Calculated properties

a-SiO₂ (free OH areal density 1.4 nm⁻²), one impact of a neutral 25 eV Kr atom, normal incidence, impact line 0.34 Å from an O atom 0.6 Å below the top and 1.46 Å from a Si atom 1.2 Å below the top, slab at 0 K | r2SCAN molecular dynamics (remark: one trajectory, not a mean; a learned potential made the glass) | largest depth attained by Kr along the inward normal from the uppermost host atom (negative above it) 3.72 Å | minimum projectile–H separation during the impact 2.81 Å | minimum projectile–O separation during the impact 1.90 Å | minimum projectile–Si separation during the impact 2.05 Å
molybdenum (110) with 0.5 monolayer of adsorbed oxygen in threefold hollow sites, forming a (2×1) superstructure, one impact of a neutral 25 eV Kr atom, incident along the normal, on a line that passes 0.97 Å from Mo 0.1 Å below the top and 1.70 Å from Mo at the top, slab at 0 K | r2SCAN molecular dynamics (remark: one trajectory, not a mean) | largest depth attained by Kr along the inward normal from the uppermost host atom (negative above it) -0.95 Å | minimum projectile–Mo separation during the impact 1.80 Å | minimum projectile–O separation during the impact 2.57 Å | largest recoil energy imparted to any one molybdenum atom of the target 9.65 eV | largest recoil energy imparted to any one oxygen atom of the target 0.62 eV